| Compound | Symmetry | System | Method | Remark | Equilibrium activation energy of diffusion by vacancies, from its most stable site [eV] |
|---|---|---|---|---|---|
| Al | Fm-3m | dissolved Fe | optB86b-vdW on r²SCAN geometries | the same calculation in r2SCAN missed its lab check on differences between solutes | 1.79 |
| Au | Fm-3m | dissolved K | optB86b-vdW on r²SCAN geometries | the same calculation in r2SCAN missed its lab check on differences between solutes | 0.77 |
| Os | P6<sub>3</sub>/mmc | dissolved Li | optB86b-vdW on r²SCAN geometries | the same calculation in r2SCAN missed its lab check on differences between solutes | 5.76 |
| Nb | Im-3m | dissolved Cd | PBEsol on r²SCAN geometries | the same calculation in r2SCAN missed its lab check on differences between solutes | 3.32 |
| Re | P6<sub>3</sub>/mmc | dissolved Ir | DFT-r2SCAN | this method missed its lab check on differences between solutes | 5.67 |
| W | Pm-3n | dissolved Au | RPBE on r²SCAN geometries | the same calculation in r2SCAN missed its lab check on differences between solutes | 6.20 |
| Mo | Im-3m | dissolved La | optB86b-vdW on r²SCAN geometries | the same calculation in r2SCAN missed its lab check on differences between solutes | 3.75 |